Computed values

* amorphous InGaZnO4 of low density (5.24 g/cm³), Ga atom (neighbours O at 1.87, 1.96, 2.13 and 2.21 Å; nearest metal Zn at 3.02 Å; 1.76 Å from the defect) with the most spin in its sphere at an O vacancy (charge +1; the missing O was bonded to 2 Ga and 1 Zn; nearest metals Ga at 1.8 Å, Zn at 2.1 Å, Ga at 2.5 Å, In at 3.4 Å and In at 3.7 Å): HSE06 on r2SCAN geometries (remark: a learned potential made the glass; this form is never the stable one in HSE06) atomic s spin population ρs in the PAW sphere 0.181 electrons, np↑ − np↓ within the atomic PAW sphere 0.108 electrons, nd↑ − nd↓ in the atom's PAW sphere 0.001 electrons
* amorphous 2:3:1 indium-gallium-zinc oxide, O atom (neighbours Ga at 1.82 Å (which has 3 O), In at 2.10 Å (6 O), In at 2.28 Å (5 O); 3.13 Å from the defect) at an O vacancy (charge +1; the missing O was bonded to 2 In and 1 Ga; nearest metals Ga at 1.6 Å, In at 2.5 Å, In at 2.6 Å, Zn at 2.9 Å and Ga at 2.9 Å): LAK on r2SCAN geometries (remark: a learned potential made the glass; this form is never the stable one in HSE06) atomic s spin population ρs in the PAW sphere 0.007 electrons, np↑ − np↓ within the atomic PAW sphere 0.070 electrons
* amorphous 1:3:6 indium-gallium-zinc oxide, O atom (neighbours Ga at 1.85 Å (which has 4 O), Zn at 1.89 Å (2 O), Zn at 1.90 Å (4 O); 3.25 Å from the defect) at an O vacancy holding one H (charge 0; as H on metal; the missing O was bonded to 1 Ga and 3 Zn; nearest metals Zn at 1.6 Å, Zn at 1.7 Å, Zn at 1.8 Å, Zn at 3.5 Å and Zn at 3.5 Å): DFT (r2SCAN) (remark: a learned potential made the glass; this form is never the stable one in HSE06) atomic s spin population ρs in the PAW sphere 0.006 electrons, np↑ − np↓ within the atomic PAW sphere 0.042 electrons
* amorphous Ga-Zn oxide (Ga:Zn = 2:1), Zn atom (neighbours O at 1.92, 1.93, 1.95 and 2.23 Å; nearest metal Ga at 2.93 Å; 3.97 Å from the defect) at an O vacancy (charge +1; the missing O was bonded to 3 Ga; nearest metals Ga at 1.5 Å, Ga at 2.0 Å, Ga at 2.9 Å, Zn at 3.4 Å and Ga at 3.5 Å): HSE06 on r2SCAN geometries (remark: a learned potential made the glass; this form is never the stable one in HSE06) atomic s spin population ρs in the PAW sphere 0.002 electrons, np↑ − np↓ within the atomic PAW sphere 0.001 electrons, nd↑ − nd↓ in the atom's PAW sphere 0.001 electrons
* amorphous In-Ga-Zn oxide (In:Ga:Zn = 1:1:2), Zn atom (neighbours O at 1.91, 1.93 and 1.98 Å; H at 1.80 Å; nearest metal Zn at 2.67 Å; 1.8 Å from the defect) at interstitial H (charge 0; as H on metal; nearest metals Zn at 1.8 Å, Zn at 1.8 Å, Ga at 2.5 Å, Zn at 2.9 Å and Zn at 3.0 Å): HSE06 on r2SCAN geometries (remark: a learned potential made the glass; the structure isn't a minimum in HSE06; this form is never the stable one in HSE06) atomic s spin population ρs in the PAW sphere -0.010 electrons, np↑ − np↓ within the atomic PAW sphere 0.019 electrons, nd↑ − nd↓ in the atom's PAW sphere 0.046 electrons
* amorphous GaZnO_x (Ga/Zn = 5/1), Ga atom (neighbours O at 1.90, 1.91, 1.91, 1.97 and 2.01 Å; nearest metal Ga at 2.84 Å; 5.17 Å from the defect) at an O vacancy (charge +1; the missing O was bonded to 3 Ga; nearest metals Ga at 1.9 Å, Ga at 2.1 Å, Ga at 2.4 Å, Ga at 2.4 Å and Ga at 3.2 Å): LAK on r2SCAN geometries (remark: a learned potential made the glass; this form is never the stable one in HSE06) atomic s spin population ρs in the PAW sphere 0.002 electrons, np↑ − np↓ within the atomic PAW sphere 0.002 electrons, nd↑ − nd↓ in the atom's PAW sphere 0.001 electrons
* amorphous In-Ga-Zn oxide (In:Ga:Zn = 5:1:3), In atom (neighbours O at 2.13, 2.13, 2.17, 2.23, 2.30 and 2.51 Å; nearest metal In at 3.16 Å; 5.2 Å from the defect) at an O vacancy (charge +1; the missing O was bonded to 4 In; nearest metals In at 2.0 Å, In at 2.4 Å, In at 2.6 Å, In at 2.6 Å and Zn at 3.3 Å): HSE06 on r2SCAN geometries (remark: a learned potential made the glass; it may ionize in a larger cell) atomic s spin population ρs in the PAW sphere 0.004 electrons, np↑ − np↓ within the atomic PAW sphere 0.001 electrons, nd↑ − nd↓ in the atom's PAW sphere 0.000 electrons
* amorphous 3:2:1 indium-gallium-zinc oxide, Zn atom (neighbours O at 1.90, 2.05 and 2.07 Å; H at 1.74 Å; nearest metal Zn at 2.83 Å; 1.74 Å from the defect) at an O vacancy holding one H (charge 0; as H on metal; the missing O was bonded to 1 In, 1 Ga and 1 Zn; nearest metals Ga at 1.9 Å, In at 2.0 Å, Zn at 2.3 Å, In at 2.8 Å and Ga at 3.0 Å): LAK on r2SCAN geometries (remark: a learned potential made the glass; it may ionize in a larger cell; this form is never the stable one in HSE06) atomic s spin population ρs in the PAW sphere 0.008 electrons, np↑ − np↓ within the atomic PAW sphere 0.008 electrons, nd↑ − nd↓ in the atom's PAW sphere 0.002 electrons
* amorphous GaZnO_x (Ga/Zn = 1/1), Ga atom (neighbours O at 1.89, 1.95, 1.95, 1.95 and 2.01 Å; nearest metal Ga at 3.10 Å; 2.7 Å from the defect) at interstitial H (charge 0; as H on metal; nearest metals Zn at 1.8 Å, Ga at 2.6 Å, Ga at 2.7 Å, Ga at 2.8 Å and Ga at 2.9 Å): DFT (r2SCAN) (remark: a learned potential made the glass; this form is never the stable one in HSE06) atomic s spin population ρs in the PAW sphere -0.001 electrons, np↑ − np↓ within the atomic PAW sphere -0.001 electrons, nd↑ − nd↓ in the atom's PAW sphere 0.000 electrons
* amorphous In-Ga-Zn oxide (In:Ga:Zn = 1:3:2), In atom (neighbours O at 2.08, 2.09, 2.16, 2.18 and 2.45 Å; nearest metal Ga at 3.08 Å; 5.64 Å from the defect) at an O vacancy (charge +1; the missing O was bonded to 1 In, 1 Ga and 1 Zn; nearest metals In at 2.3 Å, Zn at 2.3 Å, Ga at 2.6 Å, Zn at 3.2 Å and Ga at 3.6 Å): HSE06 on r2SCAN geometries (remark: a learned potential made the glass; it may ionize in a larger cell; this form is never the stable one in HSE06) atomic s spin population ρs in the PAW sphere 0.004 electrons, np↑ − np↓ within the atomic PAW sphere 0.000 electrons, nd↑ − nd↓ in the atom's PAW sphere 0.000 electrons
* amorphous 3:1:1 indium-gallium-zinc oxide, In atom (neighbours O at 2.14, 2.14, 2.15, 2.18 and 2.22 Å; nearest metal Zn at 3.02 Å; 4.5 Å from the defect) at an O vacancy (charge +1; the missing O was bonded to 3 In and 1 Zn; nearest metals In at 2.1 Å, In at 2.3 Å, Zn at 2.6 Å, In at 2.7 Å and Zn at 2.9 Å): LAK on r2SCAN geometries (remark: a learned potential made the glass; it may ionize in a larger cell; this form is never the stable one in HSE06) atomic s spin population ρs in the PAW sphere 0.005 electrons, np↑ − np↓ within the atomic PAW sphere 0.000 electrons, nd↑ − nd↓ in the atom's PAW sphere 0.000 electrons
* amorphous Ga2O3, H atom (neighbours Ga at 1.55 Å (which has 4 O); nearest O at 2.61 and 2.65 Å) at an O vacancy holding one H (charge 0; as H on metal; the missing O was bonded to 3 Ga; nearest metals Ga at 1.7 Å, Ga at 1.9 Å, Ga at 2.5 Å, Ga at 3.3 Å and Ga at 3.3 Å): LAK on r2SCAN geometries (remark: a learned potential made the glass; this form is never the stable one in HSE06) atomic s spin population ρs in the PAW sphere 0.029 electrons
* amorphous InZnO_x (In/Zn = 1/5), In atom (neighbours O at 2.13, 2.15, 2.17, 2.23, 2.32 and 2.36 Å; nearest metal Zn at 3.15 Å; 5.19 Å from the defect) at an O vacancy holding one H (charge 0; as H on metal; the missing O was bonded to 1 In and 2 Zn; nearest metals In at 1.7 Å, Zn at 2.2 Å, Zn at 2.5 Å, Zn at 2.6 Å and Zn at 3.1 Å): LAK on r2SCAN geometries (remark: a learned potential made the glass; this form is never the stable one in HSE06) atomic s spin population ρs in the PAW sphere -0.001 electrons, np↑ − np↓ within the atomic PAW sphere 0.000 electrons, nd↑ − nd↓ in the atom's PAW sphere 0.001 electrons
* amorphous 1:2:1 indium-gallium-zinc oxide, In atom (neighbours O at 2.07, 2.14, 2.14, 2.21 and 2.31 Å; nearest metal Ga at 2.96 Å; 5.26 Å from the defect) at an O vacancy (charge +1; the missing O was bonded to 1 In, 2 Ga and 1 Zn; nearest metals Ga at 1.8 Å, In at 1.9 Å, Ga at 2.1 Å, Zn at 2.5 Å and Zn at 3.5 Å): HSE06 on r2SCAN geometries (remark: a learned potential made the glass; this form is never the stable one in HSE06) atomic s spin population ρs in the PAW sphere 0.004 electrons, np↑ − np↓ within the atomic PAW sphere 0.002 electrons, nd↑ − nd↓ in the atom's PAW sphere 0.001 electrons